Calculated properties

| Crystal | Space group | System | Method | Remark | Surface energy γ [J/m²] |
|---|---|---|---|---|---|
| rhombohedral NbZrHf₂N₃ | No. 160 | (112̄0) surface, 6.3 Å thick | PBEsol | - | 2.44 |
| tetragonal Sc₂La₂Ge₂N | No. 139 | (100) surface, 6.5 Å thick | r2SCAN | - | 1.43 |
| hexagonal InNi₃ | - | (101̄0) surface, 9.1 Å thick | PBEsol | - | 1.53 |
| orthorhombic BiSrAs | No. 63 | (001) surface, 8.7 Å thick | PBEsol | doubtful: the cells may differ in a second way, such as a distortion that only some of them made, so their differences needn't come from the stated change | 0.42 |
| orthorhombic SrHN | No. 63 | (010) surface, 12.6 Å thick | MACE-MPA-0 (machine-learned potential) | - | 0.59 |
| tetragonal Al₂CuNi₂Pt | No. 99 | (110) surface, 4.1 Å thick | WC | doubtful: it includes the strain energy of another functional's geometry | 1.90 |
| tetragonal Zr₅Sc₄ | No. 139 | (101) surface, 8.1 Å thick | PBEsol | - | 1.62 |
| trigonal MnBaP₂Se₈ | No. 147 | (101̄0) surface, 10.5 Å thick | r2SCAN | - | 0.12 |
| TiFe2Co5 | I4/mmm | (100) surface, 9.6 Å film | EAM (force field) | - | 1.87 |
| hexagonal Al₆Zn₃La₂ | No. 189 | (101̄0) surface, 6.7 Å thick | mBEEF | doubtful: it includes the strain energy of another functional's geometry | 1.18 |
| W3MoC4 | Imm2 | (100) surface, 4.3 Å film | r2SCAN+SOC | doubtful: it includes the strain energy of another functional's geometry | 3.94 |
| orthorhombic CuIrZr | No. 63 | (100) surface, 8.4 Å thick | MACE-MPA-0 (machine-learned potential) | - | 1.77 |
| Ba2SrReO6 | C2/m | (010) surface, 6.0 Å film | PBEsol | - | 0.78 |
| orthorhombic Al₅Zn₂Sr | No. 71 | (010) surface, 7.3 Å thick | PBEsol | - | 0.94 |
| rhombohedral Ni₃Pt | No. 166 | (112̄0) surface, 6.5 Å thick | HSE06 | doubtful: it includes the strain energy of another functional's geometry | 1.74 |
| MgZr3Co2 | P4/mmm | (110) surface, 8.6 Å film | HSE06 | doubtful: it includes the strain energy of another functional's geometry | 1.62 |